Simulation summary

Crystal  Symmetry  Method  Density [g cm⁻³]  Decomposition energy ΔEd (compound minus competing phases) [meV per atom]  E_coh [eV atom⁻¹]  N(EF) [per eV per atom]
monoclinic CrOTe2Y  C2/m  r²SCAN  6.33  118  4.74  0.23